Simulation summary

We ran r2SCAN+rVV10 on Pb3Mg4TiO12 [P1] and found that its volume is 11.5 A^3/atom.
We ran VASP (PBE+U) on GaN with the Na–O pair defect and found that its defect level above the VBM is 1.147 eV, its DLTS signal peak temperature T$_{p}$ is 550 K, its emission energy is 1.73 eV and its radiative electron capture coefficient is 0.145 10⁻¹³ cm³/s.
When Rb6B16N16Te3 [P312] is calculated with r2SCAN, the net magnetization is 0.00 μB/atom.
We ran PBE on the La-Sc-Ag compound La$_{2}$ScAg [Fm$\bar{3}$m] and found that its formation energy is 0.03 eV atom⁻¹.
When zinc-doped GaSb with a dopant concentration of 10^17.3 cm⁻³, annealed at 700 °C after growth at 700 °C, an anion share of 0.5 and a hydrogen partial pressure of 10^−1 bar is calculated with VASP (PBEsol with hybrid band edges) (remark: in holes, at the solubility limit), the common logarithm of the doping limit per cubic centimetre is 20.33.
We ran r2SCAN+rVV10 on the Zr-Au compound ZrAu$_{2}$ [I4/mmm] and found that its volume is 18.5 A^3/atom.
We ran r2SCAN on NaNi$_{2}$MnO$_{6}$ (sodium nickel manganese oxide) [C2] and found that its largest atomic magnetic moment is 2.47 μB, its saturation magnetic polarisation J$_{s}$ is 0.00 T and its energy gain of the FM state over the most stable alternative spin configuration is -32 meV per magnetic atom.
When the Ta-Mo-In compound Ta$_{7}$Mo$_{2}$In [P4/nmm] is calculated with r2SCAN+rVV10, the theoretical band-gap energy is 0.00 eV.
When ThIF$_{3}$ [Pnma] is calculated with HSE06, the theoretical direct band gap is 3.72 eV.
We ran r2SCAN on rock-salt CaSe [Fm-3m] and found that its density ρ is 3.78 g cm⁻³, its E$_{hull}$ (compound itself excluded from the hull) is -388 meV per atom and its cohesive energy (E$_{coh}$) is 4.63 eV atom⁻¹. Experiment gives it a density of 3.82 g/cm³ and a cohesive energy of 776 kJ/mol (heats of formation).
When tetragonal PbVO$_{3}$ is calculated with r2SCAN+U, the largest atomic magnetic moment is 0.71 μB, the saturation magnetic polarisation J$_{s}$ is 0.00 T and the energy gain of the FM state over the most stable alternative spin configuration is -16 meV per magnetic atom.
When the ThZnPN(102) surface [P4/nmm] is calculated with HSE06, with the vacuum from r2SCAN+rVV10, the ionization energy (HSE06) is 4.32 eV and the HSE06 electron affinity is 3.29 eV.